DFT results

We ran r2SCAN+D3(BJ) on C34H42N6NiS4 in No. 2 (at 2 GPa) and found that its computed bandgap is 0.52 eV.
When Y2NOCl in P3m1 is calculated with SevenNet-l3i5 (machine-learned potential), the second-order elastic constant C44 is 25.29 GPa, the Voigt-Reuss-Hill Poisson ratio ν_VRH is 0.330, the polycrystalline longitudinal elastic wave velocity v_l is 5.180 km s⁻¹, the transverse sound velocity v_t of the polycrystalline aggregate is 2.610 km s⁻¹ and the Debye temperature from elastic wave velocities is 331.8 K.